Calculated properties

Formula & Symmetry & Method & Remark & Formation energy [eV/atom] \\
\hline
HfTi5CuTe2 & Amm2 & vdW-DF2 & doubtful: it includes the strain energy of another functional's geometry & -0.11 \\
TlAgSnFCl5 & Imm2 & PBEsol & - & -1.06 \\
Sr2SnO4 & Fddd & PBEsol+D3(BJ) & doubtful: it includes the strain energy of another functional's geometry & -2.45 \\
Rb4TeSSe4 & Cm & MS2 & doubtful: it includes the strain energy of another functional's geometry & -0.90 \\
Ca2ZnNAs & P4/mmm & LAK & doubtful: it includes the strain energy of another functional's geometry & -0.88 \\
In3Se4 & R-3m & r²SCAN+D3(BJ)-ATM+SOC & doubtful: it includes the strain energy of another functional's geometry & -0.66 \\
Cu4CoSi2S7 & C2 & HSE06 & not the ground state & -0.66 \\
InAl2N3 & Imm2 & TM & - & -0.93 \\
Ca2BiSb & R3m & PET-OMat-S (machine-learned potential) & - & -0.76 \\
Ti4CoIr3Ge4 & Pm & HSE06 & - & -0.76 \\
Li8Pb3 & C2/m & HSE06 & doubtful: it includes the strain energy of another functional's geometry & -0.38 \\
BaIrIn4 & Pmma & PBEsol & - & -0.39 \\
LaYSeS & R3m & LDA & doubtful: it includes the strain energy of another functional's geometry & -2.15 \\
W2S3Te & C2/m & r²SCAN+SOC & doubtful: it includes the strain energy of another functional's geometry & -0.66 \\
HgSiO3 & R-3c & r²SCAN & - & -1.62 \\
RbLi2BiCl6 & R-3 & LDA & doubtful: it includes the strain energy of another functional's geometry & -1.70 \\